[MACE-MPA-0+D3(BJ) (machine-learned potential)] Sn6SiO8 (F-43m): formation energy = -1.8 eV per atom
[LDA] RbScTe2 (P63/mmc), -0.8% biaxial strain in the (0001) plane: volume = 31 Å³ per atom
[r²SCAN] Ti2TaAl3 (Cmmm): electron-phonon coupling constant λ = 0.447, electrons' mean free path at 300 K = 7.025 nm
[PET-OMAD-S (machine-learned potential)] L12 Pt3Al, biaxially strained by -2.4% in the (001) plane: volume = 14 Å³ per atom
[SevenNet-0 (machine-learned potential)] Ba3Sr4O7 (Immm), uniaxially strained by -3.6% along [001]: energy relative to the unstrained cell = 7.862 meV/atom, uniaxial stress, positive in tension = -3.607 GPa
[SevenNet-l3i5+D3(BJ) (machine-learned potential)] LiNbOsSn (F-43m): volume = 16 Å³ per atom
[r²SCAN] Sr3As2O8 (R-3m): density = 4.964 g/cm³, mean distance to the nearest neighbour = 1.866 Å, lattice constant a = 5.588 Å, lattice constant c = 20.06 Å, mean distance from As to its 4 nearest neighbours = 1.689 Å
[PBEsol] Zn2In2O5 (R3m): formation energy = -1.5 eV per atom
[SevenNet-l3i5 (machine-learned potential)] Zr2CO (P4mm): lowest optical phonon at the zone centre (negative if imaginary) = 62.15 cm⁻¹
[r²SCAN] NbTaMo4 (Cmmm): resistivity at 300 K = 4 μΩ cm
[vdW-DF-C09] BI3 (P63/m), at 2 GPa: calculated smallest direct gap = 2.202 eV
[HSE12s] Ta3WMo2 (P4/mmm): density of states within about 0.2 eV of the Fermi level = 0.635 states/eV per atom
[HSE06] Pb2Zn3S2Se3 (R3m): formation energy = -0.7 eV per atom
[r²SCAN] Ba3CaTe4 (P4/mmm): volume = 41 Å³ per atom
[PET-MAD-S 1.6+D3(BJ) (machine-learned potential)] SrPdCl6 (R-3): volume = 25 Å³ per atom
[PET-MAD-S 1.6 (machine-learned potential)] Rb4ZnAs2 (R-3m): formation energy = -0.6 eV per atom